Q: What does ωB97M-V//ωB97X-D3(BJ) give for gaseous SnH2(PH3) (name: dihydrido(phosphine)tin) (remark: not checked against measurements)?
A: The ionization energy without geometry relaxation is 8.01 eV, the adiabatic IP is 7.47 eV, the adiabatic electron affinity EA_ad (anion fragments into a weakly bound complex) is 0.69 eV and the VDE (anion optimizes to a loose complex of fragments) is 1.26 eV.

Task: estimate the ωB97M-V//ωB97X-D3(BJ) result for gaseous W(NO) (name: nitrosyltungsten) (remark: not checked against measurements; a ground state's spin is unsure; spin-contaminated).
Answer: ionization energy without geometry relaxation 7.96 eV, adiabatic IP 7.88 eV, EA_vert 1.72 eV, adiabatic electron affinity 1.79 eV and first VDE of the corresponding monoanion 1.83 eV

Task: estimate the B2GP-PLYP-D3(BJ)//ωB97X-D3(BJ) result for gaseous Ti(NH2)2 (name: diamidotitanium) (remark: not checked against measurements).
Answer: ionization energy without geometry relaxation 6.46 eV and adiabatic IP 6.34 eV

Q: What does r2SCAN-D4//ωB97X-D3(BJ) give for gaseous HfCl3(NH3) (name: amminetrichlorohafnium) (remark: not checked against measurements)?
A: The ionization energy without geometry relaxation is 6.89 eV, the adiabatic IP is 5.84 eV, the EA_vert is 0.54 eV, the adiabatic electron affinity is 0.77 eV and the first VDE of the corresponding monoanion is 1.06 eV.

Task: estimate the r2SCAN-D4//ωB97X-D3(BJ) result for gaseous SeMe(NCO) (name: (isocyanato)(methyl)selenium) (remark: not checked against measurements).
Answer: ionization energy without geometry relaxation 8.46 eV, adiabatic IP 8.34 eV, adiabatic electron affinity 1.40 eV and first VDE of the corresponding monoanion 2.93 eV

Q: What does ωB97M-V//ωB97X-D3(BJ) give for gaseous TiMeF (name: fluoro(methyl)titanium) (remark: not checked against measurements)?
A: The ionization energy without geometry relaxation is 7.39 eV, the adiabatic IP is 7.19 eV, the EA_vert is 0.67 eV, the adiabatic electron affinity is 0.73 eV and the first VDE of the corresponding monoanion is 0.73 eV.

Q: What does PBE0-D3(BJ)//ωB97X-D3(BJ) give for gaseous N(OH) (name: hydroxonitrogen) (remark: not checked against measurements)?
A: The ionization energy without geometry relaxation is 10.59 eV and the adiabatic IP is 9.89 eV.

Task: estimate the B2GP-PLYP-D3(BJ)//ωB97X-D3(BJ) result for gaseous Ge(O)Me2 (name: dimethyloxogermanium) (remark: not checked against measurements).
Answer: ionization energy without geometry relaxation 9.29 eV, adiabatic IP 8.92 eV, adiabatic electron affinity 0.61 eV and first VDE of the corresponding monoanion 1.47 eV

Task: estimate the PBE0-D3(BJ)//ωB97X-D3(BJ) result for gaseous InH (name: indium monohydride) (remark: not checked against measurements).
Answer: ionization energy without geometry relaxation 7.94 eV, adiabatic IP 7.92 eV, EA_vert 0.35 eV, adiabatic electron affinity 0.37 eV and first VDE of the corresponding monoanion 0.36 eV

Q: What does ωB97M-V//ωB97X-D3(BJ) give for gaseous Mo(C2H4)(CO)5 (name: pentacarbonyl(ethylene)molybdenum) (remark: not checked against measurements)?
A: The ionization energy without geometry relaxation is 7.79 eV, the adiabatic electron affinity EA_ad (anion fragments into a weakly bound complex) is 0.62 eV and the VDE (anion optimizes to a loose complex of fragments) is 1.98 eV.

Q: What does PBE0-D3(BJ)//ωB97X-D3(BJ) give for gaseous CHBr2 (name: dibromomethyl radical) (remark: not checked against measurements)?
A: The ionization energy without geometry relaxation is 8.37 eV, the EA_vert is 0.52 eV, the adiabatic electron affinity is 1.53 eV and the first VDE of the corresponding monoanion is 2.57 eV.

Q: What does r2SCAN-D4//ωB97X-D3(BJ) give for gaseous iPrNH2 (name: isopropylamine) (remark: this method's mean absolute error is over its lab check's limit)?
A: The ionization energy without geometry relaxation is 9.12 eV.

Task: estimate the PBE0-D3(BJ)//ωB97X-D3(BJ) result for gaseous GeBrI3 (name: bromotriiodogermane).
Answer: ionization energy without geometry relaxation 9.20 eV

Task: estimate the CCSD(T)//ωB97X-D3(BJ) result for gaseous InH3(CO) (name: carbonyltrihydridoindium) (remark: not checked against measurements).
Answer: ionization energy without geometry relaxation 10.27 eV, adiabatic ionization energy (cation is a weakly bound complex of fragments) 9.31 eV, adiabatic electron affinity 0.50 eV and first VDE of the corresponding monoanion 1.32 eV

Task: estimate the ωB97M-V//ωB97X-D3(BJ) result for gaseous GaEt3 (name: triethylgallium (TEGa)).
Answer: ionization energy without geometry relaxation 8.84 eV

Task: estimate the r2SCAN-D4//ωB97X-D3(BJ) result for gaseous HBr (name: hydrogen bromide) (remark: this method's mean absolute error is over its lab check's limit).
Answer: ionization energy without geometry relaxation 11.57 eV

Task: estimate the B2GP-PLYP-D3(BJ)//ωB97X-D3(BJ) result for gaseous WOCl4(OMe2) (name: tetrachloro(dimethyl ether)oxotungsten) (remark: not checked against measurements).
Answer: ionization energy without geometry relaxation 10.59 eV, adiabatic IP 9.71 eV, EA_vert 2.87 eV, adiabatic electron affinity 3.15 eV and first VDE of the corresponding monoanion 3.32 eV

Q: What does r2SCAN-D4//ωB97X-D3(BJ) give for gaseous Mg(OH)(OEt) (name: ethoxo(hydroxo)magnesium) (remark: not checked against measurements)?
A: The ionization energy without geometry relaxation is 8.91 eV, the adiabatic IP is 8.68 eV, the adiabatic electron affinity is 0.49 eV and the first VDE of the corresponding monoanion is 1.21 eV.

Task: estimate the CCSD(T)//ωB97X-D3(BJ) result for gaseous CrO (name: chromium monoxide) (remark: not checked against measurements; spin-contaminated).
Answer: ionization energy without geometry relaxation 8.14 eV and EA_vert 1.20 eV

Task: estimate the B2GP-PLYP-D3(BJ)//ωB97X-D3(BJ) result for gaseous Si(O)H(OH) (name: hydrido(hydroxo)oxosilicon) (remark: not checked against measurements).
Answer: ionization energy without geometry relaxation 11.07 eV, adiabatic IP 10.54 eV, adiabatic electron affinity 0.48 eV and first VDE of the corresponding monoanion 1.55 eV

Q: What does r2SCAN-D4//ωB97X-D3(BJ) give for gaseous Si(OMe)3(O2CH) (name: (formato)trimethoxysilane) (remark: not checked against measurements)?
A: The ionization energy without geometry relaxation is 9.56 eV and the adiabatic IP is 9.19 eV.

Task: estimate the B2GP-PLYP-D3(BJ)//ωB97X-D3(BJ) result for gaseous YI3 (name: yttrium triiodide) (remark: not checked against measurements).
Answer: ionization energy without geometry relaxation 9.38 eV, adiabatic IP 8.97 eV and adiabatic electron affinity 1.81 eV

Task: estimate the r2SCAN-D4//ωB97X-D3(BJ) result for gaseous SiH(OMe)2 (name: hydridodimethoxosilicon) (remark: not checked against measurements).
Answer: ionization energy without geometry relaxation 7.69 eV, adiabatic IP 6.50 eV, EA_vert 0.27 eV, adiabatic electron affinity 1.10 eV and first VDE of the corresponding monoanion 1.80 eV

Q: What does CCSD(T)//ωB97X-D3(BJ) give for gaseous SiMe2I (name: iododimethylsilicon) (remark: not checked against measurements)?
A: The ionization energy without geometry relaxation is 7.59 eV, the adiabatic IP is 6.64 eV, the EA_vert is 1.03 eV, the adiabatic electron affinity is 1.86 eV and the first VDE of the corresponding monoanion is 2.47 eV.